Ge<sub>3</sub>Se<sub>7</sub> [Cc]; r2SCAN; net spin moment 0.00 μB/atom
FeHMnO<sub>3</sub> [P2<sub>1</sub>/m]; r2SCAN+U+rVV10; volume 9.9 A^3/atom
In<sub>2</sub>O<sub>5</sub>Sn<sub>2</sub> [P-3m1]; r2SCAN+rVV10; E<sub>f</sub> -1.42 eV per atom
CoNbY [Pbcm]; r2SCAN; net spin moment 0.00 μB/atom
Co<sub>2</sub>InNi<sub>3</sub> [P4mm]; r2SCAN; E<sub>f</sub> 0.00 eV per atom
RhRu2O6 [P42/mnm]; r2SCAN; E<sub>f</sub> -1.14 eV per atom
Sr2IrSiSe6 [P-1]; r2SCAN; E<sub>f</sub> -1.19 eV per atom
BaLaMn<sub>2</sub>O<sub>5</sub> [P4/nmm]; r2SCAN+U; net spin moment 0.00 μB/atom
K2Ti5Se8 [Pm]; r2SCAN; site magnetic moment (max.) 0.99 μ_B; J<sub>s</sub> 0.04 T; abs((N_↑ − N_↓)/(N_↑ + N_↓)) at E<sub>F</sub> 49 %; E(lowest non-FM order) − E(FM) -21 meV per magnetic atom
CoGaMn<sub>2</sub>Y<sub>2</sub> [C2/m]; r2SCAN; E<sub>f</sub> -0.24 eV per atom
Ba3MnIr3O14 [Cm]; r2SCAN; density 7.46 g/cm^3; decomposition energy (negative if stable) 289 meV per atom; energy of cohesion 4.79 eV per atom; electronic DOS g(E<sub>F</sub>) 0.28 per eV per atom
Fe5O8 [Pmna]; r2SCAN+U; E<sub>f</sub> -1.56 eV per atom
Ag<sub>2</sub>HgS<sub>3</sub>SiTe [Cm]; r2SCAN+rVV10; density 5.84 g/cm^3; decomposition energy (negative if stable) 68 meV per atom; energy of cohesion 3.27 eV per atom
Mn6Fe [R-3]; r2SCAN; density 6.63 g/cm^3; decomposition energy (negative if stable) 70 meV per atom; energy of cohesion 3.36 eV per atom; electronic DOS g(E<sub>F</sub>) 0.76 per eV per atom
GaHf<sub>3</sub>Mn<sub>2</sub>N [Fd-3m]; r2SCAN; E<sub>f</sub> -0.81 eV per atom
GePdS<sub>6</sub>Sb<sub>2</sub> [P-1]; r2SCAN+rVV10; volume 25.4 A^3/atom